Calculations on rhombohedral Fe1 Ni2 O6 Rh1 [R3, rhombohedral] with optB86b-vdW+U (remark: doubtful) yield a largest local magnetic moment (spin contribution) of 4.111 μB.